Computed values

| Crystal | Space group | Case | Theory | Remark | Mode I critical stress intensity factor from the Griffith criterion, minimized over crack-front directions [MPa m^0.5] | Maximum Griffith mode-I fracture toughness over crack-front directions [MPa m^0.5] |
|---|---|---|---|---|---|---|
| CoSi2 | Fm-3m | cleavage on the (211) plane, fluorite-type structure | DFT-r2SCAN | this method missed its lab check; leaves out plastic flow and lattice trapping | 0.98 | 1.01 |
| ZnTe | F-43m | cleavage on the (100) plane | DFT-r2SCAN | this method missed its lab check; the clean faces are a reconstruction, which may need heat to form; may depend on the slab's thickness; leaves out plastic flow and lattice trapping | 0.245 | 0.251 |